* cubic ZrN (Fm$\bar{3}$m), [100] compression with full transverse and shear relaxation: RPBE compressive load per unit instantaneous area at 0.8% axial shortening 3.72 GPa, compressive load per unit instantaneous area at 2% axial shortening 10.1 GPa, compressive load per unit instantaneous area at 4% axial shortening 23.0 GPa, compressive load per unit instantaneous area at 6% axial shortening 39.4 GPa, compressive load per unit instantaneous area at 8% axial shortening 59.1 GPa, compressive load per unit instantaneous area at 10% axial shortening 82.9 GPa
* Ga2O3 (C2/m), β-gallia-type structure, axes b < c < a, β = 104°, in compression along [001], other stresses relaxed: PBEsol compressive load per unit instantaneous area at 0.8% axial shortening 1.71 GPa, compressive load per unit instantaneous area at 2% axial shortening 4.38 GPa, compressive load per unit instantaneous area at 4% axial shortening 8.79 GPa, compressive load per unit instantaneous area at 6% axial shortening 13.4 GPa, compressive load per unit instantaneous area at 8% axial shortening 18.1 GPa, compressive load per unit instantaneous area at 10% axial shortening 23.3 GPa